Simulation summary

Crystal & Theory & Computed least direct gap [eV] \\
\hline
monoclinic BiSrO₃ & HSE06 & 2.02 \\